DFT results

Within PBEsol+SOC, BaIr2In9 (space group P6/mmm) is found to have a resistivity temperature coefficient α at room temperature of 0.34 % per K, a 77 K resistivity of 9.1 μΩ cm, an electrical resistivity ρ at room temperature of a 8 nm wire oriented along the most favourable of the three axes of 66 μΩ cm, a current-weighted carrier mean free path ℓ (300 K) of 12 nm, a transport relaxation time τ<sub>tr</sub> (Drude model, 300 K) of 19 fs and a κ<sub>e</sub> (Wiedemann–Franz, 300 K) of 18 W/m·K.